Task: estimate the r2SCAN result for a dilute calcium-for-niobium substitution in NbS [P-6m2, no. 187] (remark: with a chemical potential of -0.09 eV for the replaced atom).
Answer: dissolution energy from the elemental solute -1.19 eV

Q: What does r2SCAN give for Si at infinite dilution in VNb3S6 [P6_322, no. 182] (remark: it replaces V; with a chemical potential of -2.85 eV for the replaced atom)?
A: The dissolution energy from the elemental solute is 0.58 eV.

Task: estimate the r2SCAN result for a dilute Cu solute in Ta [Im-3m] (remark: it replaces Ta).
Answer: dissolution energy from the elemental solute 0.74 eV, heat of solution ΔH_sol at the solubility limit 0.74 eV, ΔV on adding the solute -5.7 Å³ per solute atom and vacancy–solute binding energy at the most strongly binding neighbor site 0.50 eV

Task: estimate the r2SCAN result for Si at infinite dilution in Al12Mg17 [I-43m, no. 217] (remark: it replaces Al; with a chemical potential of 0.0 eV for the replaced atom).
Answer: dissolution energy from the elemental solute 0.26 eV

Task: estimate the r2SCAN result for Cr at infinite dilution in CoTiSi [Pnma, no. 62] (remark: it replaces Ti; with a chemical potential of -1.33 eV for the replaced atom).
Answer: dissolution energy from the elemental solute -0.09 eV

Task: estimate the r2SCAN result for Ga at infinite dilution in CsCl-type RuSi (remark: it replaces Si; with a chemical potential of -1.3 eV for the replaced atom).
Answer: dissolution energy from the elemental solute -1.18 eV

Q: What does r2SCAN give for Si at infinite dilution in cubic Ti3Sb (remark: it replaces Sb; with a chemical potential of -1.78 eV for the replaced atom)?
A: The dissolution energy from the elemental solute is -1.66 eV.

Q: What does r2SCAN give for Mo at infinite dilution in C49-TiSi2 (remark: it replaces Ti; with a chemical potential of -1.64 eV for the replaced atom)?
A: The dissolution energy from the elemental solute is -0.31 eV.

Q: What does r2SCAN give for Ba at infinite dilution in hexagonal SnMn3 (remark: it replaces Mn; with a chemical potential of 0.0 eV for the replaced atom)?
A: The dissolution energy from the elemental solute is 2.84 eV.

Task: estimate the r2SCAN result for a dilute Cu solute in ThAuSi [P-6m2] (remark: it replaces Au; with a chemical potential of -1.08 eV for the replaced atom).
Answer: dissolution energy from the elemental solute -0.51 eV

Task: estimate the r2SCAN result for a dilute Sb solute in Ti4ON3 [Pm-3m] (remark: it replaces Ti; with a chemical potential of -1.0 eV for the replaced atom).
Answer: dissolution energy from the elemental solute 7.22 eV

Task: estimate the r2SCAN result for a dilute Bi solute in D03 Ta3W [Fm-3m] (remark: it replaces W; with a chemical potential of -0.21 eV for the replaced atom).
Answer: dissolution energy from the elemental solute 0.99 eV

Q: What does r2SCAN give for In at infinite dilution in GaMnGe [P4/nmm, no. 129] (remark: it replaces Ga; with a chemical potential of -0.16 eV for the replaced atom)?
A: The dissolution energy from the elemental solute is 0.19 eV.

Task: estimate the r2SCAN result for a dilute boron-for-carbon substitution in orthorhombic Mo2C (remark: with a chemical potential of -0.4 eV for the replaced atom).
Answer: dissolution energy from the elemental solute -0.53 eV

Q: What does r2SCAN give for Al at infinite dilution in Cr2B [I4/mcm, no. 140] (remark: it replaces Cr; with a chemical potential of 0.0 eV for the replaced atom)?
A: The dissolution energy from the elemental solute is 0.03 eV.

Task: estimate the r2SCAN result for La at infinite dilution in PdHfSb [Pnma, no. 62] (remark: it replaces Hf; with a chemical potential of -0.6 eV for the replaced atom).
Answer: dissolution energy from the elemental solute -1.63 eV